Task: estimate the PBEsol + Boltzmann transport result for fcc Ir(111) with one adsorbed Cl atom per cell (102 Å² surface cell) (remark: the same calculation in r2SCAN missed its lab check).
Answer: degree of diffuse electron scattering, 1 - p (0 when purely specular) 0.686, slope of film resistivity versus inverse thickness per surface, thick-film limit 4.03 μΩ cm nm, diffuse-scattering cross-section of a single defect 15.4 Å² and added resistivity × thickness versus the clean surface, scaled to one defect per nm² 0.91 μΩ cm nm

Task: estimate the PBEsol result for cubic rocksalt (B1) Al0.83Sc0.17N with 8.33% gallium substitution on the cation sublattice (zero pressure, one Al36Sc8Ga4N48 SQS) (remark: the same calculation in r2SCAN+rVV10 missed its lab check).
Answer: energy relative to the wurtzite phase 172.3 meV per formula unit

Task: estimate the r2SCAN with semicore states result for an O atom (bonded to 3 In and 1 Ga at 1.88 to 2.47 Å) in amorphous In-Ga-Zn-O (In:Ga:Zn = 3:1:1) (quenched structure 1, no defects) (remark: such values missed their lab check; a learned potential made the glass).
Answer: C_Q (e²qQ/h) of ¹⁷O 3.11 MHz

Task: estimate the HSE06 result for a Ni substitutional (NiSi) in diamond cubic elemental silicon (charge-state-specific ground-state geometry) (remark: the spin is unsure).
Answer: hydrostatic strain-induced shift in formation energy for charge state q = 0 at ΔV/V = -1.5% -81 meV, hydrostatic strain-induced shift in formation energy for charge state q = 0 at ΔV/V = +1.5% 73 meV, formation energy shift for q = 0 under -2% in-plane biaxial strain on (001), energetically preferred orientation -523 meV, formation energy shift for q = 0 under +2% in-plane biaxial strain on (001), energetically preferred orientation -58 meV, formation energy at -1% strain under [110] uniaxial stress relative to the unstrained crystal, charge state 0, energetically most favourable orientation -114 meV and formation energy at +1% strain under [110] uniaxial stress relative to the unstrained crystal, charge state 0, energetically most favourable orientation -63 meV

Q: What does ωB97X-D3(BJ) give for gaseous Ga(Me-amd)⁺ (doublet, cation of: (N,N'-dimethylacetamidinato)gallium)?
A: The shortest Ga–N bond length (central atom to ligand) is 1.943 angstrom, the maximum Ga–N distance (central atom to ligand) is 1.948 angstrom and the ∠N–Ga–N is 69 degrees.

Task: estimate the r2SCAN ΔSCF on r2SCAN+rVV10 geometries result for a surface Ru atom (bonded to 6 Al and 4 Ru, and to Cl of the adsorbate; 0.1 Å above the adsorbate-free surface's top heavy atom; one of 2 alike) beside adsorbed atomic Cl on clean RuAl(110) slab (θ = 1.00 nm⁻²) (remark: its lab check passed, but had no case like this).
Answer: Ru 3d5/2 BE shift from the substrate signal -0.01 eV, initial-state Ru 3d5/2 chemical shift referenced to the substrate signal 0.14 eV and screening component of the substrate-referenced ruthenium 3d5/2 binding-energy shift -0.15 eV

Task: estimate the PBE0-D3(BJ) result for the gas-phase reaction TaCl5(thf) → TaCl5 + THF (thf: tetrahydrofuran) (remark: not checked against measurements).
Answer: bond dissociation enthalpy, ΔH_298 95.6 kJ mol⁻¹ and reaction entropy ΔSr (298 K, 1 bar) 175 J/(mol K)

Q: What does r2SCAN give for the complex formed by a substitutional O impurity at the C site and interstitial H (O_C–H_i) in 3C-carborundum in F-43m (charge-state-specific ground-state geometry) (remark: the pair may not be bound; not checked against measurements)?
A: The lowest principal value of the elastic dipole tensor for q = +3, EF = E_VBM (positive = expansive) is -2.2 eV, the intermediate principal value of the force dipole tensor (elastic dipole, positive for dilation of the crystal) in the +3 charge state, EF at the valence band top is 3.7 eV and the largest principal value of the elastic dipole tensor in charge state +3 with the Fermi level at the VBM (positive for lattice expansion) is 5.5 eV.